Computed values

interstitial O in amorphous InGaZnO4 (cooled at 270 K/ps), mean over sites | HISS (remark: a learned potential made the glass; not checked against measurements; it may sooner change its charge at most sites; a lower hop is often missed) | lowest single-hop barrier (charge 0, the O-O bond passes to another pair of O): 1.78 eV
Cl interstitial in amorphous Ga-Zn-O (Ga:Zn = 2:1), site-averaged | DD-PBE0 (remark: a learned potential made the glass; not checked against measurements; a lower hop is often missed; one hop doesn't show how mobile it is) | lowest single-jump migration energy of Cl (charge -1): 1.32 eV
an O vacancy in amorphous In-Hf oxide (In:Hf = 5:1), mean over sites | DD-PBE0 (remark: a learned potential made the glass; not checked against measurements) | lowest vacancy hopping barrier for a single hop in the +2 charge state: 0.52 eV
an O vacancy in amorphous In-Si-Zn oxide (In:Si:Zn = 3:1:2), mean over sites | HSE06 hybrid DFT (remark: a learned potential made the glass; not checked against measurements) | lowest vacancy hopping barrier for a single hop in the +2 charge state: 0.74 eV